Computed values

Compound, System, Functional, "Ru 3d5/2 binding energy (referenced to the Fermi level, calibrated to one measured line) [eV]", Ruthenium 3d5/2 core-electron binding energy shift (ΔCEBE) from the same level in the substrate [eV]
adsorbate-free Ru(0001), "surface Ru atom (bonded to 9 Ru, and to C of the adsorbate; 0.1 Å above the adsorbate-free surface's top heavy atom) beside intact adsorbed CO, adsorbate coverage of 0.99 per nm²", RPBE ΔSCF on r²SCAN+rVV10 geometries, 279.90, -0.10